Compound; Symmetry; Case; Functional; Remark; Result
trigonal Ga3P2Sb; P3m1, #156; neutral Sb antisite on the P site (site 2 of 2), 24-atom cell; PBE+D3; -; near-Fermi-level density of states (DOS, window half-width ≈ 0.4 eV) 0.049 states/eV per atom
In5NAs4; Cm; neutral In interstitial, 30-atom cell; DFT-LDA; -; near-Fermi-level density of states (DOS, window half-width ≈ 0.4 eV) 0.121 states/eV per atom
Ta3B2; P4/mbm; -; rSCAN; -; near-Fermi-level density of states (DOS, window half-width ≈ 0.4 eV) 0.263 states/eV per atom
trigonal MoS4Ta; P-3m1, #164; Bi-for-S substitution (site 1 of 4), 1 in 24; rev-vdW-DF2; doubtful: the average over energy may be far from the value at the Fermi level itself, and can even change the other way; near-Fermi-level density of states (DOS, window half-width ≈ 0.4 eV) 0.260 states/eV per atom
monoclinic NbS2Te2W; Pm, #6; -; optB88-vdW; doubtful; near-Fermi-level density of states (DOS, window half-width ≈ 0.4 eV) 0.489 states/eV per atom
hexagonal MnSb; P6_3/mmc, #194; (11-20)-oriented surface, 6.0 Å film; GGA-PBE; -; "near-Fermi-level density of states (DOS, window half-width ≈ 0.4 eV) 0.576 states/eV per atom; spin polarization near the Fermi level 4.42 %; maximum local spin moment 3.994 Bohr magnetons"
tetragonal Ge2Pd2Sr; I4/mmm, #139; neutral Pd antisite on the Ge site, 25-atom cell; LAK; -; near-Fermi-level density of states (DOS, window half-width ≈ 0.4 eV) 0.505 states/eV per atom
rhombohedral CGeSi2; R3m, #160; As-for-C substitution, 1 in 7; RPBE; -; near-Fermi-level density of states (DOS, window half-width ≈ 0.4 eV) 0.200 states/eV per atom
orthorhombic B6Mg3Ni18Pt2; Immm, #71; close pair; r²SCAN; doubtful; near-Fermi-level density of states (DOS, window half-width ≈ 0.4 eV) 0.684 states/eV per atom
Mo2Sn2S5Se3; Cm; -; rev-vdW-DF2; doubtful: the average over energy may be far from the value at the Fermi level itself, and can even change the other way; near-Fermi-level density of states (DOS, window half-width ≈ 0.4 eV) 0.492 states/eV per atom
monoclinic ordered PtGe0.25Si0.75; P2_1/m, #11; Ag-for-Pt substitution (next to 2 Ge, 4 Pt and 4 Si), 12.5% Ag; TPSS; -; near-Fermi-level density of states (DOS, window half-width ≈ 0.4 eV) 0.292 states/eV per atom
In4CN3; Pm-3m; -; DFT-LDA; -; near-Fermi-level density of states (DOS, window half-width ≈ 0.4 eV) 0.324 states/eV per atom